Calculated properties

1. NaLa2RuO6 in P21/c: r2SCAN and HSE06 maximum polar-mode LO frequency ω_LO 682 cm⁻¹
2. Sr2ZnS3 in Pnma: DFT-r2SCAN maximum polar-mode LO frequency ω_LO 331 cm⁻¹
3. Ca5FeO6 in C2/m: r2SCAN+U and HSE06 maximum polar-mode LO frequency ω_LO 602 cm⁻¹
4. GePN3 in P21: DFT-r2SCAN maximum polar-mode LO frequency ω_LO 1342 cm⁻¹
5. Ca2InNbO6 in P21/c: DFT-r2SCAN maximum polar-mode LO frequency ω_LO 736 cm⁻¹
6. Ti3O3N2 in Cmcm: DFT-r2SCAN maximum polar-mode LO frequency ω_LO 839 cm⁻¹
7. HgLiPO4 in P-421m: DFT-r2SCAN maximum polar-mode LO frequency ω_LO 1106 cm⁻¹
8. HgSrGeSe4 in Ama2: r2SCAN and r2SCAN+rVV10 maximum polar-mode LO frequency ω_LO 306 cm⁻¹
9. SnCrS3 in R-3: r2SCAN+rVV10 and HSE06 maximum polar-mode LO frequency ω_LO 359 cm⁻¹
10. KSbSe2 in P-1: r2SCAN and r2SCAN+rVV10 maximum polar-mode LO frequency ω_LO 237 cm⁻¹
11. CuTb2KS4 in Cmcm: DFT-r2SCAN maximum polar-mode LO frequency ω_LO 334 cm⁻¹
12. ErTlS2 in R-3m: r2SCAN and r2SCAN+rVV10 maximum polar-mode LO frequency ω_LO 294 cm⁻¹
13. NaFe2HP2O8 in P-1: r2SCAN+U and HSE06 maximum polar-mode LO frequency ω_LO 3035 cm⁻¹
14. CdAg2SiS4 in Pmn21: DFT-r2SCAN maximum polar-mode LO frequency ω_LO 542 cm⁻¹
15. CrCo2S4 in Imma: r2SCAN and HSE06 maximum polar-mode LO frequency ω_LO 405 cm⁻¹
16. CoCaN3 in C2/m: r2SCAN and HSE06 maximum polar-mode LO frequency ω_LO 1972 cm⁻¹